Calculated properties

formula & symmetry & system & method & result & measured \\
\hline
bismuth scandium oxide (BiScO$_3$) & Pnma & +3% uniaxial strain along [100] & PBEsol & lattice constant a 6.017 angstrom; unit cell dimension b 7.930 angstrom; lattice parameter c 5.484 angstrom; crystal density 7.663 g/cm^3; mean nearest-neighbour (NN) spacing 2.140 angstrom; shortest Sc–neighbor distance in the first coordination shell 2.097 angstrom & - \\
O6 Sb1 Sr2 Y1 & Fm$\bar{3}$m & - & r2SCAN & lattice constant a 8.311 angstrom; crystal density 5.575 g/cm^3; mean nearest-neighbour (NN) spacing 2.185 angstrom & - \\
magnesium titanium osmium carbide (MgTiOs$_2$C$_4$) & P4mm & - & PBE & lattice constant a 3.593 angstrom; lattice parameter c 7.393 angstrom; crystal density 8.711 g/cm^3; mean nearest-neighbour (NN) spacing 1.749 angstrom & - \\
wurtzite AlSb & - & +0.5% biaxial strain in the (0001) plane & PBE & lattice constant a 4.416 angstrom; lattice parameter c 7.217 angstrom; crystal density 4.053 g/cm^3; mean nearest-neighbour (NN) spacing 2.704 angstrom; shortest Sb–neighbor distance in the first coordination shell 2.704 angstrom; distance from antimony to the furthest atom in its first coordination sphere 2.708 angstrom & unstrained AlSb (cubic, F-43m): density 4.26 g/cm³ (298 K) \\
EuPdZn$_2$In$_2$ intermetallic & Cmcm & - & PBE+U & lattice constant a 4.355 angstrom; unit cell dimension b 17.30 angstrom; lattice parameter c 7.117 angstrom & - \\
cubic double perovskite Ba$_2$MgOsO$_6$ & - & at 3 GPa & PBEsol & lattice constant a 7.968 angstrom; crystal density 7.682 g/cm^3; mean nearest-neighbour (NN) spacing 2.114 angstrom; mean distance d$_{avg}$ of the 6 nearest atoms from the Mg site 2.065 angstrom & Ba2MgOsO6 (double perovskite, Fm-3m) at ambient pressure: a = 8.076 Å \\
Al5 As5 Ga1 P1 & P3m1 & -1.5% biaxial strain in the (0001) plane & PBE & lattice constant a 3.686 angstrom; lattice parameter c 18.45 angstrom; crystal density 4.668 g/cm^3; mean nearest-neighbour (NN) spacing 2.610 angstrom; shortest P–neighbor distance in the first coordination shell 2.560 angstrom; distance from phosphorus to the furthest atom in its first coordination sphere 2.567 angstrom & - \\
As1 Ga1 In2 P2 & I$\bar{4}$m2 & - & PBEsol & lattice constant a 4.090 angstrom; lattice parameter c 17.50 angstrom; crystal density 4.948 g/cm^3; mean nearest-neighbour (NN) spacing 2.483 angstrom & - \\